DFT results

rVV10 gives monoclinic MnCoPdAu6 in Cm an average DOS within approximately ±0.4 eV of the Fermi level of 0.591 states/eV per atom, a spin polarisation near the Fermi level of -46.46 % and a max. atomic spin moment m_s of 3.893 Bohr magnetons.
r²SCAN predicts that Cu substituting for Ta (site 2 of 2) in TaSe3 in P21/m (1 in 8) has an average DOS within approximately ±0.4 eV of the Fermi level of 0.190 states/eV per atom.
HISS gives purple plague (AuAl2) an average DOS within approximately ±0.4 eV of the Fermi level of 0.257 states/eV per atom.
GGA-PBEsol predicts that orthorhombic Ir3Co in Pmmm has an average DOS within approximately ±0.4 eV of the Fermi level of 1.120 states/eV per atom, a spin polarisation near the Fermi level of -6.53 % and a max. atomic spin moment m_s of 1.197 Bohr magnetons.
WC predicts that LaAuAl5Ga in P4mm has an average DOS within approximately ±0.4 eV of the Fermi level of 0.294 states/eV per atom.
HSE gives cubic MgSc2Ir in Fm-3m an average DOS within approximately ±0.4 eV of the Fermi level of 0.556 states/eV per atom.
HSE predicts that an In dopant on a Mo site in D019 MoIr3 (25% In) has an average DOS within approximately ±0.4 eV of the Fermi level of 0.351 states/eV per atom.
SG4 predicts that Cd substituting for Ag (next to 3 La and 6 Mg) in MgLaAg in P31m (1 in 9) has an average DOS within approximately ±0.4 eV of the Fermi level of 0.945 states/eV per atom.
r²SCAN+SOC gives an As dopant on a S site in a sheet of NbS2 (1 in 24) an average DOS within approximately ±0.4 eV of the Fermi level of 0.341 states/eV per atom.
r²SCAN gives Zr substituting for Hf in HfTaGe in I4/mmm (25% Zr) an average DOS within approximately ±0.4 eV of the Fermi level of 0.433 states/eV per atom.
SG4 gives a neutral Ni antisite on the Hf site (15-fold site) in orthorhombic Hf5IrNi2 in Fmmm (32-atom cell) an average DOS within approximately ±0.4 eV of the Fermi level of 0.956 states/eV per atom.
BEEF-vdW gives a Sn dopant on a Ga site in tetragonal Ti2Ga in I4/mmm (1 in 9) an average DOS within approximately ±0.4 eV of the Fermi level of 0.904 states/eV per atom.
GGA-PBEsol gives tetragonal WPt6Ni in P4/mmm an average DOS within approximately ±0.4 eV of the Fermi level of 1.083 states/eV per atom, a spin polarisation near the Fermi level of -14.21 % and a max. atomic spin moment m_s of 0.406 Bohr magnetons.
r²SCAN+rVV10 predicts that the neutral H interstitial in tetragonal TiCoNi2Al4 in P4/mmm (32-atom cell) has an average DOS within approximately ±0.4 eV of the Fermi level of 0.510 states/eV per atom.
r²SCAN gives a neutral Y vacancy (14-fold site) in Y4O in Pm-3m (35-atom cell) an average DOS within approximately ±0.4 eV of the Fermi level of 1.077 states/eV per atom.
HSE03 gives Hf substituting for Mo in V2MoCr in Fm-3m (1 in 8) an average DOS within approximately ±0.4 eV of the Fermi level of 0.866 states/eV per atom.
GGA-PBEsol predicts that a neutral Hf antisite on the Ti site (site 2 of 2) in monoclinic HfTi4MoN6 in C2/m (36-atom cell) has an average DOS within approximately ±0.4 eV of the Fermi level of 0.377 states/eV per atom.
GGA-PBEsol predicts that monoclinic Pd2Cu3 in C2/m has an average DOS within approximately ±0.4 eV of the Fermi level of 0.442 states/eV per atom.
r²SCAN gives a neutral Fe vacancy (14-fold site) in Fe6BSi2 in P31m (27-atom cell) an average DOS within approximately ±0.4 eV of the Fermi level of 0.457 states/eV per atom, a spin polarisation near the Fermi level of -55.28 %, a net magnetic moment of the simulation cell (spin only) of 37.99 Bohr magnetons and a max. atomic spin moment m_s of 2.526 Bohr magnetons.
r²SCAN predicts that tetragonal SmRhSi3 in I4mm has an average DOS within approximately ±0.4 eV of the Fermi level of 1.120 states/eV per atom and a spin polarisation near the Fermi level of 73.97 %.
r²SCAN gives a Ga dopant on a Sn site in trigonal InSnSb in P3m1 (11.1% Ga) an average DOS within approximately ±0.4 eV of the Fermi level of 0.401 states/eV per atom.
GGA-PBEsol gives cubic EuFe4Sb12 in Im-3 (remark: not the ground state; doubtful: the run may have ended in a false, metastable or unconverged electronic or spin state) an average DOS within approximately ±0.4 eV of the Fermi level of 1.097 states/eV per atom and a spin polarisation near the Fermi level of 9.47 %.
r²SCAN+D3(BJ)-ATM gives the neutral Mo vacancy in rhombohedral NaMo6Se8 in R-3 (30-atom cell) an average DOS within approximately ±0.4 eV of the Fermi level of 0.466 states/eV per atom.
HISS predicts that monoclinic Co4Pt3Mn2 in C2/m has an average DOS within approximately ±0.4 eV of the Fermi level of 0.290 states/eV per atom, a spin polarisation near the Fermi level of -30.53 % and a max. atomic spin moment m_s of 4.100 Bohr magnetons.